Calculated properties

half-Heusler LuAuSn was studied in DFT-r2SCAN, where its net Bader charge of gold equals -1.61 e.
Within DFT-r2SCAN, hexagonal ScAuGe (P6₃mc, No. 186) is found to have a net Bader charge of gold of -1.26 e.
orthorhombic K₂AuIn (Cmcm, No. 63) was studied in DFT-r2SCAN, where its net Bader charge of gold equals -1.05 e.
Within DFT-r2SCAN, hexagonal HfAuGa (P-6m2, No. 187) is found to have a net Bader charge of gold of -1.37 e.
Within DFT-r2SCAN, ZrAuIn (F-43m) is found to have a net Bader charge of gold of -1.84 e.